Computed values

| Crystal | Case | Method | Result |
|---|---|---|---|
| SiCl4 on α-cristobalite SiO2(101) with 4.9 Si-CH3/nm² | molecular adsorption, coverage 0.61 nm⁻² | r2SCAN+rVV10 | deformation energy of the surface 0.05 eV; deformation energy of the adsorbate 0.00 eV; interaction energy of the deformed adsorbate and surface -0.34 eV; nonlocal dispersion term of the adsorption energy -0.29 eV; zero-point energy change on adsorption 0.01 eV; highest harmonic wavenumber of the adsorbate 615 cm-1 |
| HfCl4 adsorbed on H-terminated Si(111), with one H on each top Si atom | molecular adsorption, coverage 0.87 nm⁻² | r2SCAN+rVV10 | deformation energy of the surface 0.01 eV; deformation energy of the adsorbate 0.05 eV; interaction energy of the deformed adsorbate and surface -0.41 eV; nonlocal dispersion term of the adsorption energy -0.29 eV; zero-point energy change on adsorption 0.01 eV; highest harmonic wavenumber of the adsorbate 393 cm-1 |
| SiH(NMe2)3 adsorbed on hydroxylated monoclinic HfO2(-111), with 2.3 terminal OH and 2.3 bridging OH per nm² | coverage 0.76 per nm², intact | r2SCAN+rVV10 | deformation energy of the surface 0.36 eV; deformation energy of the adsorbate 0.78 eV; interaction energy of the deformed adsorbate and surface -2.50 eV; nonlocal dispersion term of the adsorption energy -0.80 eV |